Formula	Space group	System	Method	Result
SrCu3Sn4O12	Im-3	temperature: 300	Boltzmann equation in PBEsol	mean width of the phonons, as a share of their frequency, at 300 K by the Boltzmann equation in PBEsol 1.39 %; share of the lattice thermal conductivity that is tunnelling between modes at 300 K by the Boltzmann equation in PBEsol 4.76 %
Ba3Nb4O12	Im-3m	temperature: 300	Boltzmann equation in PBEsol	mean width of the phonons, as a share of their frequency, at 300 K by the Boltzmann equation in PBEsol 1.66 %; share of the lattice thermal conductivity that is tunnelling between modes at 300 K by the Boltzmann equation in PBEsol 7.15 %
CaNiP2O7	P-1	temperature: 300	Boltzmann equation in PBEsol	mean width of the phonons, as a share of their frequency, at 300 K by the Boltzmann equation in PBEsol 3.70 %; share of the lattice thermal conductivity that is tunnelling between modes at 300 K by the Boltzmann equation in PBEsol 27.04 %
Na2Sn2Se5	Pbca	temperature: 300	Boltzmann equation in PBEsol	mean width of the phonons, as a share of their frequency, at 300 K by the Boltzmann equation in PBEsol 10.27 %
Gd3SbO3	C2/m	temperature: 300	Boltzmann equation in PBEsol	mean width of the phonons, as a share of their frequency, at 300 K by the Boltzmann equation in PBEsol 2.64 %; share of the lattice thermal conductivity that is tunnelling between modes at 300 K by the Boltzmann equation in PBEsol 6.51 %
spinel CoCr2O4	Fd-3m	temperature: 300	Boltzmann equation in PBEsol	mean width of the phonons, as a share of their frequency, at 300 K by the Boltzmann equation in PBEsol 0.66 %; share of the lattice thermal conductivity that is tunnelling between modes at 300 K by the Boltzmann equation in PBEsol 1.44 %
α-MnO2	-	temperature: 300	Boltzmann equation in PBEsol	mean width of the phonons, as a share of their frequency, at 300 K by the Boltzmann equation in PBEsol 0.59 %; share of the lattice thermal conductivity that is tunnelling between modes at 300 K by the Boltzmann equation in PBEsol 0.43 %
Ni2SiO4	Fd-3m	temperature: 300	Boltzmann equation in PBEsol	mean width of the phonons, as a share of their frequency, at 300 K by the Boltzmann equation in PBEsol 1.30 %; share of the lattice thermal conductivity that is tunnelling between modes at 300 K by the Boltzmann equation in PBEsol 2.28 %
CaMnSiO4	Pnma	temperature: 300	Boltzmann equation in PBEsol	mean width of the phonons, as a share of their frequency, at 300 K by the Boltzmann equation in PBEsol 3.91 %; share of the lattice thermal conductivity that is tunnelling between modes at 300 K by the Boltzmann equation in PBEsol 15.83 %
TiV2O4	Fd-3m	temperature: 300	Boltzmann equation in PBEsol	mean width of the phonons, as a share of their frequency, at 300 K by the Boltzmann equation in PBEsol 6.09 %; share of the lattice thermal conductivity that is tunnelling between modes at 300 K by the Boltzmann equation in PBEsol 24.38 %
Cu2HgSnTeS3	Cm	temperature: 300	Boltzmann equation in PBEsol	mean width of the phonons, as a share of their frequency, at 300 K by the Boltzmann equation in PBEsol 2.93 %; share of the lattice thermal conductivity that is tunnelling between modes at 300 K by the Boltzmann equation in PBEsol 3.56 %
Hg2ZnTe3	Cc	temperature: 300	Boltzmann equation in PBEsol	mean width of the phonons, as a share of their frequency, at 300 K by the Boltzmann equation in PBEsol 4.28 %; share of the lattice thermal conductivity that is tunnelling between modes at 300 K by the Boltzmann equation in PBEsol 6.33 %
MoO(PO4)	Cc	temperature: 300	Boltzmann equation in PBEsol	mean width of the phonons, as a share of their frequency, at 300 K by the Boltzmann equation in PBEsol 2.00 %; share of the lattice thermal conductivity that is tunnelling between modes at 300 K by the Boltzmann equation in PBEsol 7.36 %
KCu2TaSe4	Ama2	temperature: 300	Boltzmann equation in PBEsol	mean width of the phonons, as a share of their frequency, at 300 K by the Boltzmann equation in PBEsol 15.46 %
double perovskite Ba2NiMoO6	-	temperature: 300	Boltzmann equation in PBEsol	mean width of the phonons, as a share of their frequency, at 300 K by the Boltzmann equation in PBEsol 1.70 %; share of the lattice thermal conductivity that is tunnelling between modes at 300 K by the Boltzmann equation in PBEsol 5.14 %
ordered HgTe0.25Se0.5S0.25	I-42m	temperature: 300	Boltzmann equation in PBEsol	mean width of the phonons, as a share of their frequency, at 300 K by the Boltzmann equation in PBEsol 5.88 %; share of the lattice thermal conductivity that is tunnelling between modes at 300 K by the Boltzmann equation in PBEsol 11.33 %
Tl2SiSe3	P-1	temperature: 300	Boltzmann equation in PBEsol	mean width of the phonons, as a share of their frequency, at 300 K by the Boltzmann equation in PBEsol 14.06 %
GaCrTeO6	P42nm	temperature: 300	Boltzmann equation in PBEsol	mean width of the phonons, as a share of their frequency, at 300 K by the Boltzmann equation in PBEsol 0.93 %; share of the lattice thermal conductivity that is tunnelling between modes at 300 K by the Boltzmann equation in PBEsol 1.60 %
Rb3SeS2	P-62m	temperature: 300	Boltzmann equation in PBEsol	mean width of the phonons, as a share of their frequency, at 300 K by the Boltzmann equation in PBEsol 15.75 %
CuPdS2	Pmna	temperature: 300	Boltzmann equation in PBEsol	mean width of the phonons, as a share of their frequency, at 300 K by the Boltzmann equation in PBEsol 0.96 %; share of the lattice thermal conductivity that is tunnelling between modes at 300 K by the Boltzmann equation in PBEsol 1.30 %